Calculated properties

- HgBeSe2 [P42/m]: r²SCAN+rVV10 theoretical min. direct gap 2.36 eV
- orthorhombic BaCu2S2: r²SCAN+rVV10 theoretical min. direct gap 1.30 eV; vs experimental value: band gap = 2.3 eV (α)
- orthorhombic Li5BO4 [Pmmn]: hybrid DFT (HSE06) theoretical min. direct gap 7.31 eV
- triclinic Y2BiNiO6 [P1]: r²SCAN+U+rVV10 theoretical min. direct gap 1.55 eV
- tetragonal TiTa2O6 [P42/mnm]: r²SCAN+U+rVV10 theoretical min. direct gap 0.40 eV
- Ti2TcO6 [Pbcn]: hybrid DFT (HSE06) theoretical min. direct gap 2.93 eV
- monoclinic GaTe2O4F3 [C2/c]: HSE06+D3 theoretical min. direct gap 5.05 eV, mass per unit volume 5.07 g cm⁻³, energy relative to competing phases 80 meV/atom
- rhombohedral AgInS2 [R-3m]: r²SCANh theoretical min. direct gap 1.01 eV, mass per unit volume 5.98 g cm⁻³; vs experimental value: AgInS2 (chalcopyrite, I-42d): band gap = 1.91 eV (300 K, direct, unpolarised light, photoconductivity), density = 5 g/cm³ (X-ray)